## CoP4O11 (P21/c)
r2SCAN+U results
magnetic moment: 0.0 Bohr magnetons per atom

## Al3 C3 W2 Zr4 (C2/c)
DFT (r2SCAN) results
shortest W–C distance: 2.12 Å
shortest Zr–C distance: 2.28 Å
nearest-neighbour spacing d(Al–Al): 2.70 Å

## Na2CaPuF8 (I-4m2)
DFT (r2SCAN) results
shortest Pu–F distance: 2.26 Å
shortest Ca–F distance: 2.35 Å
shortest Na–F distance: 2.40 Å

## delafossite CoPdO2 (R-3m)
r2SCAN+U results
magnetic moment: 0.0 Bohr magnetons per atom

## Pb2CuNpS5 (Cmc21)
DFT (r2SCAN) results
shortest Cu–S distance: 2.27 Å
shortest Np–S distance: 2.59 Å
shortest Pb–S distance: 2.85 Å

## Sc5 Te1 Zn2 (I4/mcm)
DFT (r2SCAN) results
magnetic moment: 0.2 Bohr magnetons per atom

## Co1 Fe1 H6 Pa1 (P-6m2)
DFT (r2SCAN) results
heat of formation: -0.2 eV atom⁻¹

## Gd1 Li1 S2 (R-3m)
DFT (r2SCAN) results
average net Bader charge per Li atom: 0.91 e
average net Bader charge per Gd atom: 1.92 e
average net Bader charge per S atom: -1.42 e

## Cr1 Ir2 Rh1 (Amm2)
DFT (r2SCAN) results
Cr 3d electron count per atom (filled states): 5.0
occupied Cr 3d band center relative to the Fermi level: -2.49 eV
Rh 4d electron count per atom (filled states): 8.2
occupied Rh 4d band center relative to the Fermi level: -3.41 eV
Ir 5d electron count per atom (filled states): 7.8
occupied Ir 5d band center relative to the Fermi level: -3.83 eV

## B2 Ca1 Ge1 O6 (C2/c)
DFT (r2SCAN) results
bulk modulus K: 137 GPa

## Fe3IrPd12 (P4/mmm)
DFT (r2SCAN) results
Fe 3d contribution to N(EF) in states per eV per Fe atom: 0.64
Pd 4d contribution to N(EF) in states per eV per Pd atom: 0.48
Ir 5d contribution to N(EF) in states per eV per Ir atom: 1.83

## Ba2LaTi2O7 (I4/mmm)
r2SCAN+U results
Ba 5p electron count per atom (filled states): 5.8
occupied Ba 5p band center relative to the Fermi level: -14.04 eV
La 5d electron count per atom (filled states): 1.1
occupied La 5d band center relative to the Fermi level: -5.85 eV
La 4f electron count per atom (filled states): 0.2
occupied La 4f band center relative to the Fermi level: -4.69 eV

## Cl1 H1 I2 K2 O6 (Pca21)
DFT (r2SCAN) results
band gap pressure coefficient: -52.2 meV/GPa
computed derivative of the band gap with respect to ln V: 1.30 eV
computed rate of change of the minimum vertical gap with the natural logarithm of volume: 1.30 eV
bulk modulus B: 24.9 GPa

## In1 Sc2 Te6 Tl3 (C2/m)
r2SCAN+rVV10 results
Tl 6s electron count per atom (filled states): 1.9
occupied Tl 6s band center relative to the Fermi level: -5.33 eV
Tl 6p electron count per atom (filled states): 1.1
Sc 3d electron count per atom (filled states): 1.6
occupied Sc 3d band center relative to the Fermi level: -2.47 eV
In 5s electron count per atom (filled states): 1.1

## Pt1 V11 (Immm)
DFT (r2SCAN) results
CIE 1976 lightness: 80
CIELAB a*: 1
b* value: 2
metric chroma C*ab: 3

## Al1 Ca1 Mg11 (C2/m)
DFT (r2SCAN) results
bulk modulus K: 39 GPa